Calculated properties

Sr3Sc2O5Te [P4/mmm] by r2SCAN+rVV10 => heavier-to-lighter carrier mean effective mass ratio 1.35